When a Si dangling bond (backed by three Si, a model of the Pb1 centre) near the interface of SiO2 on (001) silicon (model 3) (1.0 Å into the Si from interface 1, total charge -1, reaction: Si-H → H in one of that atom's back bonds) is calculated with HSE06 (remark: one path at one site in one model; a carrier stays in the bands, so the reacting atoms have another charge; this method missed its lab check), the forward energy barrier is 1.96 eV, the reverse activation energy is 0.05 eV and the reaction energy is 1.91 eV.